Computed values

[harmonic transition-state theory on rev-vdW-DF2] the reaction CH3NC(CH3)O* → CH3C(O)NCH2* + H* on Ru(10-15) (remark: this method missed its lab check on barriers): base-10 logarithm of the forward reaction rate constant in s⁻¹ at 200 °C = 6.1, base-10 logarithm of the forward reaction rate constant in s⁻¹ at 300 °C = 7.3, base-10 logarithm of the forward reaction rate constant in s⁻¹ at 400 °C = 8.1, log10 of the backward rate constant in site⁻¹ s⁻¹ at 300 °C and unit coverages = 5.8
[harmonic transition-state theory on RPBE//rev-vdW-DF2] decomposition of surface-bound CH3CH(CH3)OH to surface-bound CH3C(CH3)OH and hydrogen adatom on Ir(111): base-10 logarithm of the forward reaction rate constant in s⁻¹ at 200 °C = 5.1, base-10 logarithm of the forward reaction rate constant in s⁻¹ at 300 °C = 6.6, base-10 logarithm of the forward reaction rate constant in s⁻¹ at 400 °C = 7.7, log10 of the backward rate constant in site⁻¹ s⁻¹ at 300 °C and unit coverages = 8.7, log₁₀ of the surface reaction probability per collision from the gas phase at 300 °C = -10.8
[harmonic transition-state theory on RPBE//rev-vdW-DF2] surface dissociation step AlCl4* + * → AlCl3* + Cl* on Al/Rh-terminated RhAl(110): base-10 logarithm of the forward reaction rate constant in s⁻¹ at 200 °C = 6.2, base-10 logarithm of the forward reaction rate constant in s⁻¹ at 300 °C = 7.3, base-10 logarithm of the forward reaction rate constant in s⁻¹ at 400 °C = 8.0, log10 of the backward rate constant in site⁻¹ s⁻¹ at 300 °C and unit coverages = 4.4
[harmonic transition-state theory on RPBE//rev-vdW-DF2] reaction TiCpCl2* → TiCl2* + (Cp)* on Si-terminated C54-TiSi2(111) (remark: the saddle is mainly another motion than the bond's breaking): base-10 logarithm of the forward reaction rate constant in s⁻¹ at 200 °C = 2.0, base-10 logarithm of the forward reaction rate constant in s⁻¹ at 300 °C = 3.9, base-10 logarithm of the forward reaction rate constant in s⁻¹ at 400 °C = 5.3
[harmonic transition-state theory on RPBE//rev-vdW-DF2] the reaction TiNI* → TiI* + N* on N/Ti-terminated TiN(100): base-10 logarithm of the forward reaction rate constant in s⁻¹ at 200 °C = -22.8, base-10 logarithm of the forward reaction rate constant in s⁻¹ at 300 °C = -16.7, base-10 logarithm of the forward reaction rate constant in s⁻¹ at 400 °C = -12.4, log10 of the backward rate constant in site⁻¹ s⁻¹ at 300 °C and unit coverages = 10.6
[harmonic transition-state theory on optB88-vdW//rev-vdW-DF2] decomposition of adsorbed CCCC to adsorbed CCC and adsorbed atomic carbon on the Rh(111) surface (remark: the same calculation in rev-vdW-DF2 missed its lab check on barriers): base-10 logarithm of the forward reaction rate constant in s⁻¹ at 200 °C = -0.4, base-10 logarithm of the forward reaction rate constant in s⁻¹ at 300 °C = 1.9, base-10 logarithm of the forward reaction rate constant in s⁻¹ at 400 °C = 3.5, log10 of the backward rate constant in site⁻¹ s⁻¹ at 300 °C and unit coverages = -0.1
[harmonic transition-state theory on optB88-vdW//rev-vdW-DF2] surface reaction MoBr4_ads → MoBr3_ads + Br_ads on Mo(110) with 5.3 × 10¹⁴ cm⁻² of preadsorbed I, surface cell area 1.12 nm² (remark: the same calculation in rev-vdW-DF2 missed its lab check on clean surfaces' barriers; the layer rearranges into a higher form than its reference, and a lower one may exist; the barrier may be too high, as the path starts above the reactants' lowest state; the barrier may be too low, as DFT didn't follow the whole path): base-10 logarithm of the forward reaction rate constant in s⁻¹ at 200 °C = -0.2, base-10 logarithm of the forward reaction rate constant in s⁻¹ at 300 °C = 2.0, base-10 logarithm of the forward reaction rate constant in s⁻¹ at 400 °C = 3.6, log10 of the backward rate constant in site⁻¹ s⁻¹ at 300 °C and unit coverages = -4.8
[harmonic transition-state theory on optB88-vdW//rev-vdW-DF2] Ti(CH3)2Cl2* → Ti(CH3)Cl2* + CH3* on Al-terminated γ-TiAl(110) (remark: the same calculation in rev-vdW-DF2 missed its lab check on barriers): base-10 logarithm of the forward reaction rate constant in s⁻¹ at 200 °C = 6.2, base-10 logarithm of the forward reaction rate constant in s⁻¹ at 300 °C = 7.6, base-10 logarithm of the forward reaction rate constant in s⁻¹ at 400 °C = 8.5, log10 of the backward rate constant in site⁻¹ s⁻¹ at 300 °C and unit coverages = 9.0
[harmonic transition-state theory on optB88-vdW//rev-vdW-DF2] reaction Sc(acac)* + H* → Sc* + Hacac* on Al/Sc-terminated Al3Sc(111), Hacac: acetylacetone (enol), acac: acetylacetonate (remark: the same calculation in rev-vdW-DF2 missed its lab check on barriers; the saddle is only one stage's, and another may be higher; the barrier may be too low, as DFT didn't follow the whole path; DFT didn't follow the whole path): log10 of the site-normalized forward rate constant in s⁻¹ at unit coverages, 200 °C = -26.5, log10 of the site-normalized forward rate constant in s⁻¹ at unit coverages, 300 °C = -19.5, log10 of the site-normalized forward rate constant in s⁻¹ at unit coverages, 400 °C = -14.6, log10 of the backward rate constant in site⁻¹ s⁻¹ at 300 °C and unit coverages = 4.2
[harmonic transition-state theory on r²SCAN+rVV10//rev-vdW-DF2] formation of CH* and adsorbed atomic carbon from CHC* on silicon-terminated IrSi(011) in the b < a < c cell setting (remark: the same calculation in rev-vdW-DF2 missed its lab check on barriers; the barrier may be too low, as DFT didn't follow the whole path): base-10 logarithm of the forward reaction rate constant in s⁻¹ at 200 °C = -16.0, base-10 logarithm of the forward reaction rate constant in s⁻¹ at 300 °C = -10.8, base-10 logarithm of the forward reaction rate constant in s⁻¹ at 400 °C = -7.2, log10 of the backward rate constant in site⁻¹ s⁻¹ at 300 °C and unit coverages = 2.7
[harmonic transition-state theory on rev-vdW-DF2] *CH3CH → *CH3 + *CH on the Si-terminated (111) facet of CoSi2 (remark: this method missed its lab check on barriers): base-10 logarithm of the forward reaction rate constant in s⁻¹ at 200 °C = -8.1, base-10 logarithm of the forward reaction rate constant in s⁻¹ at 300 °C = -4.3, base-10 logarithm of the forward reaction rate constant in s⁻¹ at 400 °C = -1.7, log10 of the backward rate constant in site⁻¹ s⁻¹ at 300 °C and unit coverages = 0.6
[harmonic transition-state theory on RPBE//rev-vdW-DF2] the reaction RuCl2(CO)3* + AlH2* → RuCl(CO)3* + AlH2Cl* on Al-terminated RuAl(100) (remark: only an estimate, as no saddle converged): log10 of the site-normalized forward rate constant in s⁻¹ at unit coverages, 200 °C = 4.5, log10 of the site-normalized forward rate constant in s⁻¹ at unit coverages, 300 °C = 6.0, log10 of the site-normalized forward rate constant in s⁻¹ at unit coverages, 400 °C = 7.1, log10 of the backward rate constant in site⁻¹ s⁻¹ at 300 °C and unit coverages = 0.8